Simulation summary

At the r²SCAN level, a Ga atom (bonded to 4 O; 3.76 Å from the defect) at interstitial H (charge -1; as H on metal; nearest metals Zn at 1.6 Å, In at 1.8 Å, In at 3.2 Å, In at 3.4 Å and Ga at 3.5 Å) in amorphous InGaZnO_x (In/Ga/Zn molar ratio 2/1/1) (remark: such values missed their lab check; a learned potential made the glass; usually not the lowest form at this charge; includes a lasting rearrangement of the glass) shows a C_Q (e²qQ/h) of ⁷¹Ga of -7.9 MHz and a quadrupole asymmetry parameter η of 0.22.
According to ωB97M-V//r²SCAN+rVV10, the reaction HfCp(OMe)3 → HfC8H14O3(H)* (in which the surface's O-H bond parts, with what it took from the surface in brackets; HfCp(OMe)3 = (cyclopentadienyl)trimethoxohafnium) on OH-terminated amorphous Ta₂O₅ (4.7 OH nm⁻²) (1.27 nm² of surface per supercell) (remark: r2SCAN+rVV10 missed its lab check on barriers; from a constrained structure, not a true saddle; one patch of a glass that a learned potential made; the slab has a lower form) has a saddle-point energy relative to the isolated reactants of -2.15 eV.
At the ωB97M-V//PBE0-D3(BJ) level, the gas-phase reaction BeI2 → BeI + I (remark: not checked against measurements) shows a bond dissociation enthalpy at 298 K of 385.4 kJ/mol, a ΔG_rxn at 298 K and 1 bar of 347 kJ/mol, a ΔG_rxn at 500 K and 1 bar of 321 kJ/mol and a ΔG_rxn at 700 K and 1 bar of 296 kJ/mol.
According to DD-PBE0 on HSE06 geometries, the complex formed by substitutional gold and fluorine at an interstitial site in Si (charge 0, spin 1, about Cs symmetry, nucleus: Si with 4 Si at 2.34 to 2.36 Å, 3.74 Å from the atom with the most spin) (remark: the ground state is unsure) has a Voronoi spin population of the atom of 0.043 electrons.
According to transition-state theory on optB88-vdW//r²SCAN+rVV10, the reaction O-H* + MoF6 → O-MoF5* + HF at a full inhibitor layer of (dimethylamino)trimethylsilane (bound by SiMe3(NMe2) + H* → SiC3H9* + C2H7N; 2.8 per nm²) on amorphous SiO2 with 4.1 OH per nm² (1.45 nm² cell, gas at 10 Pa) (remark: not checked against measurements; one patch of a glass that a learned potential made; the slab has a lower form; with estimated vibrations) has a log10 of the net rate per site in s⁻¹ at 250 °C, ignoring competing reactions of -14.4, a log10 of the net rate per site in s⁻¹ at 400 °C, ignoring competing reactions of -11.0 and a log10 of the net rate per site in s⁻¹ at 550 °C, ignoring competing reactions of -8.8.
At the r²SCAN+rVV10 level, polar orthorhombic (Pca21) HfO2 with Mg on 6.25% of the cation sites and compensating vacancies on 3.12% of the O sites ((001) film at 0% biaxial strain, one quasi-random Hf30Mg2O62 cell) shows a cell volume per cation of 33.07 Å^3, an average polar anion displacement relative to the fluorite structure of 0.249 Å and an average biaxial film stress σf (compressive negative) of 0.1 GPa.
According to HSE06 on r²SCAN geometries, an In atom (neighbours O at 2.10, 2.11, 2.16, 2.24 and 2.25 Å; nearest metal Zn at 3.12 Å; 4.42 Å from the defect) at an O vacancy (charge +1; the missing O was bonded to 2 Ga and 2 Zn; nearest metals Ga at 1.8 Å, Ga at 1.9 Å, Zn at 2.5 Å, Zn at 2.7 Å and Zn at 3.3 Å) in amorphous InGaZnO_x (In/Ga/Zn molar ratio 1/1/4) (remark: a learned potential made the glass; it may ionize in a larger cell; this form is never the stable one in HSE06) has a s-orbital spin population in the atom's PAW sphere of 0.011 electrons, a p contribution to the atom's net spin in its projector augmented-wave (PAW) sphere of 0.006 electrons and a net spin of d character in the atom's projector augmented-wave sphere of 0.001 electrons.
According to rev-vdW-DF2//r²SCAN+rVV10, RuCp2 adsorbed on bare GaN(10-10) (undissociated, 1.01 molecules/nm²) (remark: not checked against measurements; partly dissociated, with a bond stretched by over 18%) has a binding energy to the surface (negative if bound) of -1.60 eV.
According to rev-vdW-DF2, the reaction Rh(cod)Cp(g) + 26 H2O(g) → Rh(s) + 13 CO2(g) + 69/2 H2(g) (cod: 1,5-cyclooctadiene) (remark: this method missed its lab check, putting depositions too far uphill) has a reaction energy (electronic) of 11.85 eV, a Gibbs free energy of reaction at 200 °C and 1 bar partial pressure of each gas of -4.87 eV, a Gibbs free energy of reaction at 300 °C and 1 bar partial pressure of each gas of -7.08 eV and a Gibbs free energy of reaction at 400 °C and 1 bar partial pressure of each gas of -9.39 eV.
According to ωB97M-V//r²SCAN+rVV10, O3 adsorbed on bare α-MoO3(010) (coverage 0.77 per nm², intact) has a binding energy to the surface (negative if bound) of -0.21 eV.
According to r²SCAN, an O atom (bonded to 2 In and 1 Ga; to 2 In and 2 Ga without the defect; 2.57 Å from the defect) at an O vacancy holding one H (charge +1; as H on metal; the missing O was bonded to 1 In and 2 Ga; nearest metals Ga at 1.8 Å, Ga at 1.8 Å, In at 2.2 Å, Zn at 3.4 Å and In at 3.4 Å) in a-InGaZnO₄ (low density, 5.53 g/cc) (remark: not checked against measurements; a learned potential made the glass; without the cell's charged background, about 0.2 eV higher per unit of positive charge; with the core hole its sign may differ) has an initial-state contribution to the O 1s binding energy shift from the average over O atoms in the defect-free film of 0.38 eV and an initial-state chemical shift of the O 1s XPS binding energy from the same atom's defect-free value of 0.05 eV.
According to TASK on r²SCAN+rVV10 geometries, 2H-MoSe2 (P63/mmc) with Re on 3.12% of the Mo sites (5.0×10²⁰ cm⁻³) (bulk layered crystal, periodic array of neutral dopants, at the undoped r2SCAN+rVV10 lattice, no spin-orbit coupling) (remark: not checked against measurements; its carriers are neither clearly free nor bound) has a ratio of doped to pristine conduction band velocity where EF would lie with one electron per dopant, corrected for the array's zone folding of 0.98, an unfolded conduction band (CB) weight at the Fermi level for an electron density equal to the dopant density of 73 %, a contribution of rhenium orbitals to the conduction band at the hypothetical Fermi surface for one electron per dopant of 10 % and a percentage contribution of the replaced atom to the undoped conduction band, at the level it would fill to if each dopant gave one electron of 2.4 %.
At the HSE06 level, a vacancy of B next to interstitial H in h-BN (space group P63/mmc) (at the measured lattice, charge 0, spin 1, about C2v symmetry, nucleus: B with 3 N at 1.40 to 1.45 Å, 1.4 Å from the atom with the most spin, mean of 2 alike, the lower in isotropic coupling's size of 2 such) (remark: in a test radical the isotropic part was over 25% off the all-electron value) shows an isotropic component of the boron-11 hyperfine interaction of -6.45 MHz and a ¹¹B anisotropic hyperfine constant b (A∥ = a + 2b) of 3.45 MHz.
According to HISS, Ga on Hf's site in HfZrO4 (space group Pc) (net spin 1 μB at charge 0 and 0 μB at charge -1) (remark: the same atoms are lower as another defect; this method missed its lab check) has a (0/-1) charge transition level above the VBM of 1.43 eV and a (0/-1) charge transition level below the CBM of 5.06 eV.
According to RPBE//PBE0-D3(BJ), the gas-phase reaction Al(CH3CH(CH3)O)(C2H5)2 → AlH(CH3CH(CH3)O)(C2H5) + C2H4 (remark: the same calculation in ωB97M-V missed its lab check on main-group barriers) has an activation enthalpy at 298 K (one step) of 138.8 kJ/mol.
At the r²SCAN with semicore states level, an In atom (bonded to 5 O at 2.06 to 2.35 Å) in amorphous InGaZnO_x (In/Ga/Zn molar ratio 3/1/1) (sample 2, generated by quenching, no defect introduced) (remark: such values missed their lab check, which had only other elements; a learned potential made the glass) shows a quadrupole coupling constant C_Q of ¹¹⁵In of -283 MHz.